formula, symmetry, system, theory, remark, smallest-magnitude principal value of the ⁶⁷Zn hyperfine tensor [MHz], principal component of A(⁶⁷Zn) with the second-largest absolute value [MHz], zinc-67 hyperfine interaction along the principal axis of strongest coupling [MHz]
InGaZnO4, P2/m, "(Sn(Ga)–Zn(Ga)) defect complex, Ga and Zn ordered in rows, charge +1, spin 1/2, about C1 symmetry, nucleus: Zn with 4 O at 1.95 to 2.11 Å, part of the defect, 2.11 Å from the atom with the most spin", HSE06, the isotropic part lacks core polarization, -10.0, -10.7, -11.8
rutile SnO2, -, "(N(O)–Zn(Sn)) defect complex, charge -2, spin 1/2, about C2v symmetry, nucleus: Zn with 1 N at 2.06 Å and 5 O at 2.06 to 2.14 Å, part of the defect, 2.06 Å from the atom with the most spin", HSE06, the isotropic part lacks core polarization, -17.7, -18.4, -20.2
sapphire (Al2O3), -, "(C(Al)–Zn(Al)) defect complex, charge -1, spin 1/2, about C1 symmetry, nucleus: Zn with 6 O at 1.92 to 2.20 Å, part of the defect, 2.84 Å from the atom with the most spin", HSE06, the isotropic part lacks core polarization, 1.04, 1.20, 2.00
zincite (ZnO), -, "(Ag(Zn)–N(O)) defect complex, charge 0, spin 1, about C1 symmetry, nucleus: Zn with 3 O at 1.95 to 1.98 Å and 1 N at 1.98 Å, 1.98 Å from the atom with the most spin", HSE06, the ground state is unsure; the isotropic part lacks core polarization, -6.63, -12.2, -13.8